First-principles data

DFT (r2SCAN) predicts that monoclinic Ta2FeNiGe2 in P21/m has a net magnetic moment of 0.00 μB/atom.